DFT results

DFT (r2SCAN) run on zinc orthotellurate in Ia-3 finished: shear modulus = 59 GPa, Young's modulus = 157 GPa
r2SCAN+rVV10 run on Mg3ZnSb2N6 in P2_1 finished: shear modulus = 65 GPa, Young's modulus = 167 GPa